Computed values

harmonic transition-state theory on optB88-vdW//rev-vdW-DF2 gives the surface reaction HfI4* + SiCl3* → HfI3* + SiCl3I* on an Si-terminated (210) slab of HfSi (axes b < c < a) (remark: the same calculation in rev-vdW-DF2 missed its lab check on barriers; close to its periodic image, so may depend on the cell's size; the barrier may be too low, as DFT didn't follow the whole path; a much lower path may exist) a log10 of the forward rate constant in s⁻¹ (200 °C, per site at unit coverages) of -4.9, a log10 of the forward rate constant in s⁻¹ (300 °C, per site at unit coverages) of -1.8 and a log10 of the forward rate constant in s⁻¹ (400 °C, per site at unit coverages) of 0.3.